{"compound": "O vacancy with added F near the interface of SiO2 on Si0.75Ge0.25(001) strained to Si", "system": "0.4 Å into the a-SiO2 from interface 1", "method": "HSE06", "remark": "one site in one model; its depth differs with its charge; not checked against measurements", "F dissociation energy to an interstitial site 5.3 Å into a-SiO2, E_F at the Si0.75Ge0.25 CBM (positive if bound) [eV]": 0.31}